First-principles data

| Compound | Symmetry | Method | Result |
|---|---|---|---|
| K2AgRhCl6 | Fm-3m | HSE06 | mass per unit volume 3.284 g/cm^3; avg. NN distance r_NN 2.621 Å; unit cell dimension a 10.05 Å; mean K-site bond distance (CN = 12) 3.556 Å |
| FeMn₃Pt₂ | P4/mmm, tetragonal | PBEsol | mass per unit volume 13.02 g/cm^3; avg. NN distance r_NN 2.537 Å; unit cell dimension a 2.802 Å; c-axis lattice parameter 9.923 Å; mean Pt-site bond distance (CN = 14) 2.812 Å |
| HgMg₂Se₄Zn | R3m, rhombohedral | PBEsol | mass per unit volume 5.056 g/cm^3; avg. NN distance r_NN 2.537 Å; unit cell dimension a 4.176 Å; c-axis lattice parameter 41.13 Å; mean Se-site bond distance (CN = 4) 2.564 Å |
| O₃RuSb | Pm3̄m, cubic | r2SCAN | mass per unit volume 7.399 g/cm^3; avg. NN distance r_NN 2.129 Å; unit cell dimension a 3.932 Å; mean Sb-site bond distance (CN = 12) 2.780 Å |